bare Ru(0001) versus amorphous SiO2 with 4.1 OH per nm², initial uptake of tricarbonyl(2,3-dimethylbutadiene)ruthenium after the inhibitor (dimethylamino)trimethylsilane (100 Pa; a layer with a one-molecule gap in each cell wherever it stays), precursor at 10 Pa by transition-state theory on r2SCAN+rVV10 (no better than guessing on published processes) (remark: this method missed its lab check on sticking probabilities; first steps on ideal surfaces, not a film's selectivity; one patch of a glass that a learned potential made; the slab has a lower form; this approach missed its lab check on selectivity; uptake on Ru(0001) may be too high; uptake on SiO2 is rough) -> log10 of the uptake rate on Ru(0001) over that on SiO2 (150 °C) 26.7